DFT results

At the r2SCAN+rVV10 level, the reaction SiH3* → SiH2* + H* (further dissociation; following SiH3(NiPr2) → SiH3* + NiPr2*; the grafted Si is bonded to one O of the surface) on TiO2 (anatase, clean (101) surface) (1.16 nm² cell) shows a length of the new H-Ti bond in the product of 1.72 Å and a length of the new Si-O bond in the product of 1.69 Å.